{"formula": "RbYNb6Cl18", "sg": "R3", "xc": "r2SCAN+rVV10", "dNN(Nb–Cl) [angstrom]": 2.45, "dNN(Y–Cl) [angstrom]": 2.62, "dNN(Rb–Cl) [angstrom]": 3.46}